Within GGA-PBEsol, Al1 As1 Ga1 In1 Sb2 (space group No. 5) is found to have a mean interatomic distance between antimony and its 4 nearest neighbouring atoms of 2.694 Å and a mean interatomic distance between arsenic and its 4 nearest neighbouring atoms of 2.563 Å.
Al1 As1 Ga2 In1 Sb3 (space group No. 6) was studied in GGA-PBEsol, where its mean interatomic distance between antimony and its 4 nearest neighbouring atoms equals 2.694 Å and its mean interatomic distance between arsenic and its 4 nearest neighbouring atoms equals 2.535 Å.
Within r²SCAN, Al1 Ga2 In1 Sb4 (space group No. 8) is found to have a mean interatomic distance between antimony and its 4 nearest neighbouring atoms of 2.708 Å.
Within GGA-PBEsol, Ga2 N5 Sb1 Sc1 Y1 (space group No. 44) is found to have a mean interatomic distance between antimony and its 4 nearest neighbouring atoms of 2.270 Å.
Within r²SCAN, Al3 Ga1 In2 Sb6 (space group No. 8) is found to have a mean interatomic distance between antimony and its 4 nearest neighbouring atoms of 2.728 Å.
Within GGA-PBEsol, Ga2AlInAs2Sb2 (space group Pm) is found to have a mean interatomic distance between antimony and its 4 nearest neighbouring atoms of 2.648 Å.
Al1 As3 Ga2 In1 Sb1 (space group No. 8) was studied in GGA-PBE, where its mean interatomic distance between antimony and its 4 nearest neighbouring atoms equals 2.667 Å and its mean interatomic distance between arsenic and its 4 nearest neighbouring atoms equals 2.559 Å.
As1 Ga4 In2 P2 Sb3 (space group No. 1) was studied in r²SCAN, where its mean interatomic distance between antimony and its 4 nearest neighbouring atoms equals 2.683 Å.
Al4 As3 Ga2 P2 Sb1 (space group No. 1) was studied in r²SCAN, where its mean interatomic distance between antimony and its 4 nearest neighbouring atoms equals 2.607 Å.
Within GGA-PBE, Al2 As3 Ga2 In1 Sb2 (space group No. 8) is found to have a mean interatomic distance between antimony and its 4 nearest neighbouring atoms of 2.687 Å and a mean interatomic distance between arsenic and its 4 nearest neighbouring atoms of 2.554 Å.
In2GaAlSb3As (space group Cm) was studied in GGA-PBE, where its mean interatomic distance between antimony and its 4 nearest neighbouring atoms equals 2.776 Å and its mean interatomic distance between arsenic and its 4 nearest neighbouring atoms equals 2.633 Å.
Within r²SCAN, Ga4AlSbAs4 (space group Cm) is found to have a mean interatomic distance between antimony and its 4 nearest neighbouring atoms of 2.610 Å and a mean interatomic distance between arsenic and its 4 nearest neighbouring atoms of 2.468 Å.